Compound; Symmetry; Case; Method; Remark; Result
InCuSb; F-43m; on the lattice of AgCuSb; rSCAN; doubtful; "density of states within about 0.2 eV of the Fermi level 0.347 states/eV per atom; mean Fermi velocity 10.95 10⁵ m/s"
WTiNb2C4; Pmm2; on the lattice of WTiMo2C4; DFT-HSE06; -; density of states within about 0.2 eV of the Fermi level 0.335 states/eV per atom
Ti2AlC MAX phase; P63/mmc; -; DFT-r2SCAN; -; density of states within about 0.2 eV of the Fermi level 0.323 states/eV per atom
NbGe2 (niobium digermanide); Fddd; -; DFT-HSE06; -; "density of states within about 0.2 eV of the Fermi level 0.264 states/eV per atom; shear modulus (Hill average) 105.2 GPa; Young's modulus (Hill average) 257.6 GPa; Poisson's ratio (Hill average) 0.224; longitudinal speed of sound in a polycrystal 6.015 km/s; transverse speed of sound in a polycrystal 3.589 km/s"
OsO2; P42/mnm; -; optB86b-vdW; -; density of states within about 0.2 eV of the Fermi level 0.524 states/eV per atom
InAlO3; Pm-3m; on the lattice of LaAlO3; WC; -; density of states within about 0.2 eV of the Fermi level 0.346 states/eV per atom
Ga2NAs; R3m; at 6 GPa; SCAN; -; density of states within about 0.2 eV of the Fermi level 0.106 states/eV per atom
Sc3SbTe2; Immm; -; DFT-HSE06; -; density of states within about 0.2 eV of the Fermi level 0.485 states/eV per atom
Mg2Y2Au2AgZn; P-4m2; -; DFT-PBEsol; -; "density of states within about 0.2 eV of the Fermi level 0.588 states/eV per atom; shear modulus (Hill average) 23.57 GPa; Young's modulus (Hill average) 64.62 GPa; elastic constant C11 118.6 GPa; elastic constant C12 59.73 GPa; elastic constant C13 71.42 GPa"
MnCo2Pt; P4/mmm; -; r²SCAN+SOC; -; "density of states within about 0.2 eV of the Fermi level 0.587 states/eV per atom; largest spin moment on one atom 3.795 μB; largest orbital moment on one atom, in size 0.071 μB"
Mo3Pb; Pm-3n; on the lattice of Mo3Sn; WC; -; density of states within about 0.2 eV of the Fermi level 0.625 states/eV per atom
VS (vanadium monosulfide); Cm; -; DFT-r2SCAN; -; "density of states within about 0.2 eV of the Fermi level 0.471 states/eV per atom; mean Fermi velocity 1.562 10⁵ m/s"